Li4Be2As2S (P-3m1), lithium-on-beryllium antisite defect
functional: the study of a defect (r2SCAN, against HSE06's band edges)
ΔEf of the defect at midgap under optimal growth conditions for its formation: -0.39 eV

ThRuP8 (P-31c), lanthanum on the thorium site
functional: the study of a defect (r2SCAN, against HSE06's band edges)
ΔEf of the defect at midgap under optimal growth conditions for its formation: 0.75 eV